Simulation summary

Task: estimate the MACE-MPA-0+D3(BJ) (machine-learned potential) result for neutral V_K in monoclinic RbKAgP (P21/m, No. 11) (32-atom simulation cell, with respect to the elemental phases).
Answer: formation energy 1.08 eV

Task: estimate the DFT (PBEsol) result for a neutral W-on-Sn antisite (site 2 of 2) in WPd12Sn3 (P4/mmm) (32-atom cell, from the pure elements).
Answer: formation energy 2.88 eV

Q: What does PET-OMAD-S (machine-learned potential) give for a neutral Sc-on-Al antisite (8-fold site) in Ca2ScPt4Al3 (P-4m2) (30-atom cell, from the pure elements)?
A: The formation energy is 0.41 eV.

Task: estimate the vdW-DF2 result for neutral C_Ge (site 3 of 3) in monoclinic ordered Si3.5Ge2.5C (C2, No. 5) (56-atom simulation cell, with respect to the elemental phases) (remark: doubtful: it includes the strain energy of another functional's geometry).
Answer: formation energy 0.50 eV

Task: estimate the MACE-MPA-0 (machine-learned potential) result for neutral V_S (next to 3 Cd and 1 Zn) in trigonal CdZn5S2Se4 (P3m1, No. 156) (36-atom simulation cell, with respect to the elemental phases).
Answer: formation energy 2.49 eV

Task: estimate the HSE06 hybrid DFT result for neutral V_Hg in orthorhombic SrHgSn (Cmc21, No. 36) (24-atom simulation cell, with respect to the elemental phases) (remark: doubtful: it includes the strain energy of another functional's geometry).
Answer: formation energy 1.27 eV

Task: estimate the r2SCAN meta-GGA result for neutral Au_Sc (next to 6 Au, 2 Pt and 6 Sc) in orthorhombic Sc4PtAu3 (Pmmm, No. 47) (32-atom simulation cell, with respect to the elemental phases).
Answer: formation energy 0.22 eV

Task: estimate the rVV10 result for neutral Mo_Te (site 2 of 4) in monoclinic TaMo3S4Te4 (Pm, No. 6) (24-atom simulation cell, with respect to the elemental phases).
Answer: formation energy 3.34 eV

Q: What does HSE06 hybrid DFT give for neutral Si_i in monoclinic Y3Ag2Si4 (C2/m, No. 12) (27-atom simulation cell, with respect to the elemental phases) (remark: doubtful: it includes the strain energy of another functional's geometry)?
A: The formation energy is 1.53 eV.

Q: What does PET-OMat-S+D3(BJ) (machine-learned potential) give for neutral V_N (next to 1 In and 5 Sc) in orthorhombic YSc3In2N6 (Amm2, No. 38) (24-atom simulation cell, with respect to the elemental phases)?
A: The formation energy is 3.32 eV.

Task: estimate the DFT-LDA result for a neutral S-on-Se antisite in MoSSe (Pmma) (24-atom cell, from the pure elements) (remark: doubtful: it includes the strain energy of another functional's geometry).
Answer: formation energy -0.47 eV

Task: estimate the PET-MAD-S 1.6 (machine-learned potential) result for a neutral Hg vacancy in HgBa2CuO4 (P4/mmm) (32-atom cell, from the pure elements).
Answer: formation energy 1.74 eV

Task: estimate the r2SCAN+SOC result for neutral Y_Ga in rhombohedral Y2Ir3Ga (R-3m, No. 166) (48-atom simulation cell, with respect to the elemental phases).
Answer: formation energy 1.71 eV

Q: What does r2SCAN meta-GGA give for neutral H_i in trigonal MgZn2SeTe2 (P3m1, No. 156) (24-atom simulation cell, with respect to the elemental phases)?
A: The formation energy is 1.72 eV.

Q: What does DFT (PBEsol) give for neutral V_W (next to 8 W) in trigonal NbW4Mo (P3m1, No. 156) (36-atom simulation cell, with respect to the elemental phases)?
A: The formation energy is 4.29 eV.

Q: What does MACE-MPA-0 (machine-learned potential) give for neutral V_Cu (16-fold site) in cubic ScCu5 (F-43m, No. 216) (Cu-rich case, periodic cell with 48 atoms) (remark: doubtful: a label or description may not fit the structure that was computed)?
A: The formation energy is 1.43 eV.